Formula	Symmetry	System	Method	Result
vanadium zinc aluminum nitride V4ZnAlN2	P-6m2, #187	-	r²SCAN+D3(BJ)-ATM+SOC	volume 11.4 Å3/atom
ScAlPAs	P-4m2, #115	-	PBEsol	lowest optical-branch frequency at the BZ center (negative for an imaginary mode) 18.87 1/cm
Na2AgPO4	I-42m	-	AM05	electron band mass 0.47 mₑ
Zr2Al intermetallic	I4/mcm, #140	+4.5% uniaxial strain along [100], other dimensions held	PBEsol	lowest optical-branch frequency at the BZ center (negative for an imaginary mode) 69.98 1/cm
IBrCl2	P-1, #2	at 8 GPa	DD-r²SCANH	calculated Eg (direct) 2.512 eV
YNiMnZn intermetallic	R3m, #160	-	vdW-DF-C09	DOS near EF (about ±0.2 eV) 0.690 states/eV per atom; average electron speed at the Fermi level 2.800 10⁵ m/s; spin polarisation near the Fermi level -22.56 %; largest atomic spin magnetic moment 3.126 μB
NbOI2 (niobium oxydiiodide)	C2/m, #12	-	r²SCAN+D3(BJ)	volume 27.1 Å3/atom
elpasolite K2NaCuF6	-	-	PBEsol	largest atomic spin magnetic moment 1.131 μB